MgSnN2 in I-42d by DFT (PBEsol) -> lowest optical phonon at the zone centre (negative if imaginary) 161.9 cm⁻¹